DFT results

Compound	Space group	Case	Method	Mean transverse normal strain [%]
tetragonal PbSeSnTe	P4/mmm	-2% uniaxial strain along [110]	DFT (LDA)	0.077